Computed values

crystal; case; method; remark; result
(110) face of bare tantalum; ordered monolayer of the alcohol C18H38O (R-OH → RO* + ½ H2, R = octadecyl); rev-vdW-DF2; this kind of calculation missed its lab check; energetically most favorable coverage on a per-molecule basis (out of 3.72, 4.35 and 5.21) 3.72 molecules/nm²
bare hexagonal La2O3(0001); ordered monolayer of the thiol C8H18S (R-SH → RS* + H*, R = octyl, H* on a surface anion); rev-vdW-DF2; "this kind of calculation missed its lab check; at one density or more, includes a rearrangement of the surface"; energetically most favorable coverage on a per-molecule basis (out of 2.99, 3.74 and 4.99) 3.74 molecules/nm²